Calculated properties

## heavily doped InGaZnO4 (R3m) in which 3.1×10²¹ thallium atoms per cm³ replace 25% of the zinc atoms, crystalline, separate Ga and Zn layers, periodic dopants (q = 0), undoped r2SCAN cell, w/o SOC
r2SCAN results
remark: not checked against measurements; its carriers are neither clearly free nor bound
computed change in the band gap on doping (between the host-like band edges): -0.324 eV

## C dangling bond with threefold Si back-bonding near the nitrided SiO2/4H-SiC interfaces on the polar c-plane faces, 0.9 Å into the 4H-SiC from interface 2, the C face, (000-1), of 4H-SiC against nitrided SiO2, total charge 0, reaction: C-H + H′2 → C-H′ + HH′
r2SCAN results
remark: one path at one site in one model; the same calculation in HSE06 missed its lab check
energy of the initial state relative to the neutral passivated site alone and H2 in the gas: 1.02 eV
energy of the transition state relative to the neutral passivated site alone and H2 in the gas: 3.50 eV
energy of the final state relative to the neutral passivated site alone and H2 in the gas: 1.02 eV

## bulk solid LaCl3 in P63/m, etch reaction LaCl3(s) + 2 Hdmae(g) → LaCl(dmae)2(g) + 2 HCl(g) (dmae = 2-dimethylaminoethoxide)
r2SCAN+rVV10 results
overall reaction energy per atom removed: 3.38 eV

## amorphous GaZnO_x (Ga/Zn = 2/1), Ga atom (with a share of the trapped electrons; neighbours O at 1.91, 1.91, 2.04 and 2.28 Å; nearest metal Ga at 2.46 Å; 4.2 Å from the defect) at interstitial H (charge -1; as a hydroxyl; nearest metals Zn at 2.4 Å, Ga at 2.4 Å, Ga at 2.4 Å, Zn at 2.5 Å and Ga at 2.6 Å)
HSE06 on r2SCAN geometries results
remark: such values missed their lab check; a learned potential made the glass; metals trap two of the electrons; includes a lasting rearrangement of the glass
quadrupole coupling C_Q of ⁷¹Ga: -25.6 MHz
field-gradient asymmetry η: 0.51

## amorphous Ti36Al24N40, melt-quenched
PBEsol results
remark: a learned potential made the glass
density of states at the Fermi level: 0.43 states/(eV atom)

## splitting of surface-bound HCOOH into surface-bound CHOH and one oxygen adatom on rhodium (211) precovered with methylcyclopentadienyl at an areal density of 1.7 nm⁻², cell cross-section 1.78 nm^2
harmonic transition-state theory on RPBE//rev-vdW-DF2 results
remark: the layer has a lower arrangement that the search missed
log10 of the forward rate constant in s⁻¹ (200 °C): 1.0
log10 of the forward rate constant in s⁻¹ (300 °C): 2.9
log10 of the forward rate constant in s⁻¹ (400 °C): 4.2
log10 of the backward rate constant in s⁻¹ (300 °C, per site at unit coverages): 2.6

## Ru(0001)-(2×2)-O (hcp hollow, 1/4 ML), band of the antisymmetric deformation of CH3 bonded to Si (mixed with the antisymmetric deformation of CH3 bonded to N; umbrella of CH3 bonded to N; 7 modes per cell) at the reacting site after the step SiMe3(NMe2) → SiMe3* + NMe2*, supercell cross-section 1.0 nm²
rev-vdW-DF2 results
remark: such values missed their lab check in r2SCAN+rVV10; the product may have lower forms
harmonic wavenumber (intensity-weighted mean): 1401 cm-1

## amorphous In-Ga oxide (In:Ga = 1:2), In atom (with a share of the trapped electrons; neighbours O at 2.08, 2.12 and 2.17 Å; nearest metal Ga at 2.51 Å; 5.37 Å from the defect) at an O vacancy holding one H (charge -1; as H on metal; the missing O was bonded to 3 Ga; nearest metals Ga at 1.6 Å, Ga at 2.1 Å, Ga at 2.9 Å, In at 3.1 Å and In at 3.4 Å)
r2SCAN results
remark: such values missed their lab check, which had only other elements; a learned potential made the glass; metals trap two of the electrons, and in HSE06 such forms are almost never as stable as charge +1; includes a lasting rearrangement of the glass
quadrupole coupling C_Q of ¹¹⁵In: -412 MHz
field-gradient asymmetry η: 0.62

## cleavage of hydrogen from surface-bound CH3N(CH2)CH2, with CH3N(CH)CH2 and H both staying adsorbed, on Ni2Al3(10-11) terminated by aluminum
RPBE//rev-vdW-DF2 results
activation barrier from the adsorbed reactant: 1.09 eV

## TiB2 in P6/mmm, F migration by the interstitial mechanism, in the fastest direction, within the (001) plane, under 1 bar of F2, as if the solution stayed dilute and no compound formed
PBEsol + harmonic transition-state theory on rescaled r2SCAN geometries and vibrations results
remark: not checked against measurements
log10 of the permeability in atoms/(m s) (100 °C): -51.0
log10 of the permeability in atoms/(m s) (400 °C): -20.2
log10 of the permeability in atoms/(m s) (800 °C): -5.9

## gaseous SnMe3(OMe), name: methoxotrimethyltin
CCSD(T)//ωB97X-D3(BJ) results
remark: not checked against measurements
vertical ionization energy: 9.29 eV
adiabatic ionization energy: 8.75 eV

## diamond (C), complex formed by a substitutional aluminum dopant and a substitutional nitrogen dopant, charge +1, spin 1/2, about Cs symmetry, nucleus: C with 4 C at 1.53 to 1.54 Å, 2.37 Å from the atom with the most spin, mean of 2 alike
r2SCAN on HSE06 geometries results
remark: probably depends on the cell's size
net spin on the atom (in its Voronoi cell): 0.023 electrons

## zinc blende CdS, interstitial platinum
r2SCAN with HSE06 band edges results
remark: a lower state may be missing; a further charge may be stable
highest stable charge: 2 e
lowest stable charge: 0.00 e

## I(ads) on Al3Ta(110) (Al termination, C precoverage 8.6 nm⁻²), cell cross-section 1.4 nm^2
RPBE//rev-vdW-DF2 results
remark: the same calculation in rev-vdW-DF2 missed its lab check on clean surfaces; the surface itself rearranges; the layer rearranges into a lower form than its reference; the layer has a lower arrangement that the search missed; may include a further rebuilding of the surface
adsorption energy (negative if bound): -3.28 eV

## clean InN(0001)-(2×2) with In adatoms, reaction NH2N(CH3)2(g) → NH2* + N(CH3)2* (dissociative adsorption; NH2 goes to the In rest atom and N(CH3)2 to the In adatom) at an adatom and the nearest rest atom (bare In and bare In), periodic surface cell, 1.30 nm²
r2SCAN+rVV10 results
remark: not checked against measurements; its electronic state is in doubt
reaction energy (from the separated reactants to the product): -2.85 eV

## the reaction Cu(hfac)(cod)* → Cu(cyclo[CCH2CH2CHCHCH2CH2CH])(hfac)* + H* on Al/Cu-terminated θ-CuAl2(101), cod: 1,5-cyclooctadiene, hfac: hexafluoroacetylacetonate
optB88-vdW//rev-vdW-DF2 results
remark: the same calculation in rev-vdW-DF2 missed its lab check; the surface itself rearranges; it probably has a faster way to split
activation barrier from the adsorbed reactant: 1.53 eV
energy of the transition state relative to the gas-phase reactant: -1.16 eV

## monoclinic Ga2O3, sodium incorporated on the gallium sublattice, defect charge -2, Ga site with coordination number 6, local symmetry Cs
PBEsol at r2SCAN's lattice results
bond length Na-O (the shortest at the defect, 80-site cell, one k-point): 2.108 Å

## TeZn in F-43m, cubic, (110) cleavage, zinc and tellurium in the top layer of each fracture surface, split between planes spaced 2.16 Å apart
r2SCAN+rVV10 on r2SCAN geometries results
remark: not checked against measurements
relaxed work of separation (both faces together, in the 1×1 cell): 0.876 J/m²
rigid work of separation (both faces together, unrelaxed): 1.512 J/m²
peak traction (in rigid separation, estimated at r2SCAN's peak opening): 9.45 GPa

## bixbyite In2O3 in Ia-3, Zn on In's site next to a vacancy of In, on the In site with 6 O neighbours at a mean 2.18 Å and the In site with 6 O neighbours at a mean 2.19 Å, net spin 0 μB at charge -2 and 1 μB at charge -3, in a metastable form at charge -2
HSE06 results
remark: one charge is never the lowest (negative U); a lower electronic state was found; the pair isn't bound at some charges; from an extrapolated curve; such values missed their lab check
relaxation energy (charge -3, from the geometry of charge -2): 3.99 eV

## interstitial H near the interfaces of the Si(001)/SiO2/Hf0.5Zr0.5O2 stack, 0.7 Å into the amorphous SiO2 from interface 2, the first interface of SiO2 with Hf0.5Zr0.5O2, bonded to 1 O at charge +1, bonded to 1 Hf + 1 Zr at charge -1
HSE06 results
remark: one site in one model
net spin moment (charge state +1): 0.00 μB
length of the H atom's shortest bond, to O (charge state +1): 0.967 Å
intrinsic atomic orbital (IAO) charge of the H atom (charge state +1): 0.43 e

## Ti2AlN in P63/mmc, Cl trapped at a vacancy of N, Cl next to 6 Ti, including the vacancy's formation, Cl taken from Cl2 gas, removed N referred to the pure element
PBEsol on rescaled r2SCAN geometries results
remark: not checked against measurements
solution energy (without zero-point energy): 4.33 eV
solution energy (with zero-point energy from r2SCAN): 4.38 eV

## m-phase Hf0.75Zr0.25O2 (P21/c) with a germanium content of 3.12% of all cations, σ = 0, single SQS configuration, Hf23Zr8GeO64
r2SCAN+rVV10 results
density: 8.950 g/cm³
effective polar phonon frequency: 346 cm-1

## first transition state in the aqueous oxidation of the Si-H bond of SiH(NH2)2-H (a cluster model of hydrogen-rich nitride or polysilazane) by HO2⁻, 3 further explicit waters, etchant at 1 mol/L, multistep oxidation; at this point: Si-O forms and H transfer
ωB97M-V/SMD//B3LYP-D4 results
Si-H Wiberg bond order (bond to the leaving group): 0.89
intrinsic atomic orbital charge on the central Si: 1.24 e
intrinsic atomic orbital charge on the leaving H: -0.21 e
Si-O Wiberg bond order (forming bond): 0.08

## amorphous GaZnO_x (Ga/Zn = 5/1), O atom (bonded to 2 Ga and 1 Zn; 3.74 Å from the defect) at an O vacancy (charge +2; the missing O was bonded to 3 Ga; nearest metals Ga at 1.8 Å, Ga at 2.4 Å, Ga at 2.6 Å, Ga at 2.9 Å and Ga at 3.3 Å)
LAK on r2SCAN geometries results
remark: such values missed their lab check; a learned potential made the glass; includes a lasting rearrangement of the glass
quadrupole coupling C_Q of ¹⁷O: 5.08 MHz